Calculated properties

## MnCoSe (#216)
DFT (PBE) results
calculated band gap: 0.00 eV

## Sr2HfRuO6 (#123)
DFT (PBE) results
net magnetic moment: 0.00 μB per atom

## Ba2ZrTiO6 (Fm-3m), +1.5% uniaxial strain along [110]
DFT (PBEsol) results
calculated smallest direct gap: 2.310 eV

## TiSiO4 (#5)
DFT (PBE) results
formation energy: -2.91 eV per atom

## LaRu3Pb2 (P6/mmm), at 1.5 GPa
DFT (PBEsol) results
density of states within about 0.2 eV of the Fermi level: 1.130 states/eV per atom
spin polarisation near the Fermi level: -12.61 %
largest spin moment on one atom: 0.201 μB

## Tl3Br2I (#187)
DFT (PBEsol) results
formation energy: -0.82 eV per atom

## BaSnZr2O6 (#123), pressurized to 2 GPa
DFT (PBEsol) results
lattice constant a: 4.146 Å
lattice constant c: 8.286 Å
density: 6.231 g/cm³
mean distance to the nearest neighbour: 2.237 Å
shortest distance from Ba to its first shell of neighbours: 2.932 Å
longest distance from Ba to its first shell of neighbours: 2.944 Å

## Cu2WS4, 2D form, in-plane strain: +4%, biaxial
hybrid DFT (HSE06) results
calculated band gap: 2.21 eV

## ordered Mg0.25Cd0.25Zn0.5S (#156), ε_biax = +1% in the (0001) plane
DFT (PBEsol) results
lowest optical phonon at the zone centre (negative if imaginary): 42.00 cm⁻¹

## Nb2O5 (#139)
DFT (PBE) results
remark: doubtful
mean electron effective mass: 0.38 electron masses
observed: Nb2O5 (α): electron mass = 4 m_e (oxygen-deficient, n-type, Seebeck effect)

## HfZrAs4 (Pmn21), +3% biaxial strain in the (100) plane
DFT (PBE) results
density of states within about 0.4 eV of the Fermi level: 0.180 states/eV per atom

## Cr2F5 (#15), ↑↓↑↓ spin stacking of (110) planes
vdW-DF2 results
net magnetic moment: 0.00 μB per atom